We ran r2SCAN on BaAuZn2Al (I4mm) and found that its spectral width of the hyperbolic regime is 0.00 eV and its mean imaginary dielectric constant ε₂ due to interband transitions at wavelengths of 800 to 2500 nm is 40.
We ran r2SCAN on tetragonal Zr₃TiZn₂ (P4/mmm, tetragonal) and found that its size of the Zn NMR quadrupolar coupling CQ is 3.83 MHz and its highest ν_NQR(Zn) is 1.15 MHz.